r2SCAN run on Fe₃Rh₄Ge [P4/mmm, No. 123] finished: spectral reflectance R(λ) at 450 nm = 64 %, spectral reflectance R(λ) at 550 nm = 63 %, spectral reflectance R(λ) at 633 nm = 62 %, spectral reflectance R(λ) at 650 nm = 63 %
r2SCAN run on BaSr₂ [R-3m, No. 166] finished: spectral reflectance R(λ) at 450 nm = 58 %, spectral reflectance R(λ) at 550 nm = 54 %, spectral reflectance R(λ) at 633 nm = 54 %, spectral reflectance R(λ) at 650 nm = 55 %